r²SCAN with semicore states gives a Ga atom (bonded to 5 O at 1.86 to 2.29 Å) in a-InGaZnO₄ (low density, 5.53 g/cc) (no defects, quench #3) (remark: such values missed their lab check; a learned potential made the glass) a C_Q(⁷¹Ga) of -26.7 MHz.